DFT results

## LaHf5 in P-62m, #189
r2SCAN meta-GGA results
L* (CIELAB colour): 81
CIELAB a*: 0.00
yellowness (b*): 0.00
C* (CIELAB color): 0.00

## Sr2IrPdN in P4/mmm, #123
r2SCAN meta-GGA results
L* (CIELAB colour): 75
CIELAB a*: 0.00
yellowness (b*): -3
C* (CIELAB color): 3